Calculated properties

compound, functional, remark, result
Pna21 BeSiN2(010) on P63/mmc InSe(0001), r²SCAN+rVV10 with HSE06 band edges, -, valence band offset (BeSiN2 relative to InSe) -1.51 eV; conduction band offset (BeSiN2 relative to InSe) 3.87 eV
P6_3/mmc MoS2(0001)/F-43m InP(111)B interface, r²SCAN+rVV10 with HSE06 band edges, -, valence band offset (MoS2 relative to InP) 0.580 eV; conduction band offset (MoS2 relative to InP) 0.644 eV
R-3c GaF3(01-12)/I-42d CuBS2(101) interface, r²SCAN+rVV10 with HSE06 band edges, -, valence band offset (GaF3 relative to CuBS2) -5.71 eV; conduction band offset (GaF3 relative to CuBS2) -0.680 eV
P42/mnm MgSb2O6(100) on P42/mnm ZnSb2O6(100), r²SCAN+rVV10 with HSE06 band edges, -, valence band offset (MgSb2O6 relative to ZnSb2O6) -0.00837 eV; conduction band offset (MgSb2O6 relative to ZnSb2O6) 0.452 eV
P6_3/mmc BN(0001)/Pnma LaAsTe(101) interface, r²SCAN+rVV10 with HSE06 band edges, -, valence band offset (BN relative to LaAsTe) -3.13 eV; conduction band offset (BN relative to LaAsTe) 1.93 eV
Pm-3m KZnF3(100)/P6_3/mmc WS2(0001) interface, r²SCAN+rVV10 with HSE06 band edges, -, valence band offset (KZnF3 relative to WS2) -2.63 eV; conduction band offset (KZnF3 relative to WS2) 2.25 eV
Pm-3m KMgF3(100)/R-3m RbHoSe2(11-20) interface, r²SCAN+rVV10 with HSE06 band edges, 4f levels left out, valence band offset (KMgF3 relative to RbHoSe2) -5.27 eV; conduction band offset (KMgF3 relative to RbHoSe2) 1.96 eV
Fm-3m RbF(100) on Pmn21 AgCu2PS4(010), r²SCAN+rVV10 with HSE06 band edges, -, valence band offset (RbF relative to AgCu2PS4) -3.18 eV; conduction band offset (RbF relative to AgCu2PS4) 2.07 eV
P4_2/mnm MgF2(101)/P4_2/mnm GeO2(100) interface, r²SCAN+rVV10 with HSE06 band edges, -, valence band offset (MgF2 relative to GeO2) -2.79 eV; conduction band offset (MgF2 relative to GeO2) 3.09 eV
F-43m AlP(110) on P-3m1 Cs2PtC2(10-10), r²SCAN+rVV10 with HSE06 band edges, -, valence band offset (AlP relative to Cs2PtC2) -1.92 eV; conduction band offset (AlP relative to Cs2PtC2) -1.17 eV
P4/nmm SnO(001)/R-3m KPrO2(10-14) interface, r²SCAN+rVV10 with HSE06 band edges, 4f levels left out, valence band offset (SnO relative to KPrO2) 0.781 eV; conduction band offset (SnO relative to KPrO2) -4.00 eV
P4/nmm LaOCl(001) on I-42d AgGaS2(101), r²SCAN+rVV10 with HSE06 band edges, -, valence band offset (LaOCl relative to AgGaS2) -2.19 eV; conduction band offset (LaOCl relative to AgGaS2) 1.14 eV